formula & symmetry & functional & result \\
\hline
TiMo2Si5Ge & C2 & DFT-r2SCAN & volumetric mass density 6.061 g/cc; ⟨d_NN⟩ 2.535 Å; cell parameter a 4.707 Å; b 8.101 Å; unit-cell parameter c 6.507 Å; lattice parameter β (conventional cell) 90.11 deg \\
Ag1 Ca1 Ga1 Mg1 Se4 & I4̄, tetragonal & DFT-HSE06 & volumetric mass density 4.153 g/cc; ⟨d_NN⟩ 2.531 Å; cell parameter a 6.227 Å; unit-cell parameter c 11.50 Å; average distance d_avg from Mg to the 4 nearest atoms 2.568 Å; average distance d_avg from Ca to the 4 nearest atoms 2.825 Å \\
Al6 Mo2 Sc1 Ti7 & C2, monoclinic & DFT-PBEsol & volumetric mass density 4.770 g/cc; ⟨d_NN⟩ 2.702 Å; cell parameter a 6.262 Å; b 13.05 Å; unit-cell parameter c 6.254 Å; lattice parameter β (conventional cell) 90.33 deg \\
ordered BeZnTe₀.₅S₁.₅ & Cm, monoclinic & DFT-PBEsol & volumetric mass density 4.142 g/cc; ⟨d_NN⟩ 2.236 Å; cell parameter a 12.53 Å; b 3.747 Å; unit-cell parameter c 6.466 Å; lattice parameter β (conventional cell) 100.2 deg \\
Hf6 P3 S2 Se4 & C2/m, monoclinic & r²SCAN+D3(BJ) & volumetric mass density 8.038 g/cc; ⟨d_NN⟩ 2.576 Å; cell parameter a 6.351 Å; b 11.00 Å; unit-cell parameter c 9.360 Å; lattice parameter β (conventional cell) 102.8 deg \\
ordered Cd₀.₈Hg₀.₂S₀.₄Te₀.₄Se₀.₂ & Cm, monoclinic & DFT-r2SCAN & volumetric mass density 5.829 g/cc; ⟨d_NN⟩ 2.619 Å; cell parameter a 22.83 Å; b 4.399 Å; unit-cell parameter c 6.179 Å; lattice parameter β (conventional cell) 105.7 deg \\
Rb3TlTa2S2Br10 & Pmm2 & DFT-r2SCAN & volumetric mass density 4.822 g/cc; ⟨d_NN⟩ 2.753 Å; cell parameter a 7.339 Å; b 7.345 Å; unit-cell parameter c 10.77 Å; average distance d_avg from Tl to the 12 nearest atoms 3.702 Å \\
C3 Hf4 Lu2 N3 & P2/m, monoclinic & DFT-r2SCAN & volumetric mass density 12.59 g/cc; ⟨d_NN⟩ 2.289 Å; cell parameter a 5.675 Å; b 3.281 Å; unit-cell parameter c 8.089 Å; lattice parameter β (conventional cell) 90.10 deg \\
N3 P5 Sn4 & R3, rhombohedral & DFT-r2SCAN & volumetric mass density 5.482 g/cc; ⟨d_NN⟩ 2.002 Å; cell parameter a 8.374 Å; unit-cell parameter c 10.05 Å; mean N NN distance 1.718 Å; mean P NN distance 1.868 Å \\
Al3 Fe2 Ni3 & Amm2, orthorhombic & DFT-PBEsol & volumetric mass density 6.664 g/cc; ⟨d_NN⟩ 2.427 Å; cell parameter a 3.978 Å; b 8.039 Å; unit-cell parameter c 5.746 Å; average distance d_avg from Fe to the 8 nearest atoms 2.459 Å \\
ordered Au₂MgSi₀.₅Ge₀.₅S₃Se & Cm, monoclinic & DFT-HSE06 & volumetric mass density 5.857 g/cc; ⟨d_NN⟩ 2.279 Å; cell parameter a 11.58 Å; b 7.886 Å; unit-cell parameter c 7.992 Å; lattice parameter β (conventional cell) 90.65 deg \\
ordered Cs₀.₂₅Rb₀.₂₅K₀.₅CaSb & I4mm, tetragonal & DFT-HSE06 & volumetric mass density 3.177 g/cc; ⟨d_NN⟩ 3.347 Å; cell parameter a 7.618 Å; unit-cell parameter c 17.00 Å; mean Rb NN distance 3.705 Å; mean Cs NN distance 3.732 Å \\
Ca3 Mg1 S4 & Cmmm, orthorhombic & DFT-r2SCAN & volumetric mass density 2.598 g/cc; ⟨d_NN⟩ 2.755 Å; cell parameter a 7.898 Å; b 11.18 Å; unit-cell parameter c 3.950 Å; average distance d_avg from S to the 6 nearest atoms 2.794 Å \\
ordered LaTa₂Si₁.₅Ge₀.₅C & I4mm, tetragonal & DFT-r2SCAN & volumetric mass density 9.227 g/cc; ⟨d_NN⟩ 2.367 Å; cell parameter a 6.086 Å; unit-cell parameter c 11.49 Å; average distance d_avg from Si to the 5 nearest atoms 2.646 Å; average distance d_avg from Ge to the 5 nearest atoms 2.696 Å \\